Computed values

Compound & Symmetry & Method & Result \\
\hline
pyrite-type RhTe2 & - & r2SCAN meta-GGA & Rh 4d partial density of states at the Fermi level per eV per Rh atom 0.84; Te 5s partial density of states at the Fermi level per eV per Te atom 0.075; Te 5p partial density of states at the Fermi level per eV per Te atom 0.45 \\
Rb2LiCrBr6 & P-3m1, no. 164 & HSE06 hybrid DFT & calculated band-gap energy 3.01 eV \\
Sr2Pt3Zn4Al & P-4m2, no. 115 & r2SCAN meta-GGA & Sr 4d partial density of states at the Fermi level per eV per Sr atom 0.38; Pt 5d partial density of states at the Fermi level per eV per Pt atom 0.23; Zn 3d partial density of states at the Fermi level per eV per Zn atom 0.011; Al 3p partial density of states at the Fermi level per eV per Al atom 0.80 \\
Sc6NiIn2 & P-62m, no. 189 & r2SCAN meta-GGA & 5p-projected electron count per In site in the occupied bands 2.8; mean energy of the filled indium 5p states measured from the Fermi level -1.87 eV \\
Mg5FeO6 & C2/m, no. 12 & r2SCAN+U & VB1–VB2 splitting in the spin channel of the VBM 0.97 eV \\
C8H4O8Pb2 & P-1 & HSE06 hybrid DFT & calculated E_g (direct) 5.05 eV; calculated electronic band gap E_g with SOC included 4.71 eV; calculated direct gap E_g,dir with spin-orbit coupling included 4.77 eV \\
NASICON-type Na4Fe2(PO4)3 & - & r2SCAN+U & energy above the hull (EAH) 14 meV atom⁻¹; ρ_calc 3.32 g/cm³ \\
ordered Ba1.5Sr1.5Ge2 & Amm2, no. 38 & r2SCAN meta-GGA & d ln μ/d ln V of the magnetic moment μ 0.24; incompressibility K 30.0 GPa \\
BaPtAg2In4 & R-3m, no. 166 & r2SCAN meta-GGA & interband contribution to ε_2 at 0.5 eV 47; interband contribution to ε_2 at 0.75 eV 44; interband contribution to ε_2 at 1 eV 30; interband contribution to ε_2 at 1.25 eV 21; interband contribution to ε_2 at 1.5 eV 17; interband contribution to ε_2 at 2 eV 20 \\
Sn5AsSe4 & I4/m & r2SCAN+rVV10 & mean energy of the filled arsenic 4p states measured from the Fermi level -3.09 eV; 4p-projected electron count per Se site in the occupied bands 4.5; mean energy of the filled selenium 4p states measured from the Fermi level -3.41 eV \\
Na2PuZr2Se6 & C2/m, no. 12 & r2SCAN+rVV10 & size of the Zr NMR quadrupolar coupling C_Q 6.75 MHz; highest ν_NQR(Zr) 1.90 MHz \\
Cs2KPuO5 & Immm & r2SCAN meta-GGA & heat of formation -2.23 eV/atom \\